Calculated properties

Task: estimate the r2SCAN on r2SCAN+rVV10 geometries result for the reaction Si-CH3 + H2S → Si-SH + CH4 of one molecule with one Si-CH3 bond in hydrogenated amorphous silicon-carbon alloy (a-SiC:H) with 42 at.% H (model composition Si$_{40}$C$_{44}$H$_{60}$) (at one 1.86 Å bond picked as typical, with the attacked Si bonded to 4 C, and the leaving C to 3 H and 1 Si at angles of 107°, 113° and 114° to the bond) (remark: the same calculation in r2SCAN+rVV10 missed its lab check on reaction energies; the glass is a bond-switching model).
Answer: reaction energy E$_{rxn}$ (w.r.t. the isolated molecule and bare glass, by-product outgassed, negative if downhill) -0.82 eV